| Crystal | Symmetry | Theory | Computed Eg [eV] |
|---|---|---|---|
| SnSb2Te3 | P3m1 | hybrid DFT (HSE06) | 0.00 |
| UHf4N5 | R-3m, #166 | DFT (r2SCAN) | 0.00 |
| SrGe4O9 | P321, #150 | DD-r²SCANH with spin-orbit coupling | 6.97 |
| Sr2YSbO6 | P21/c | DD-r²SCANH with spin-orbit coupling | 7.18 |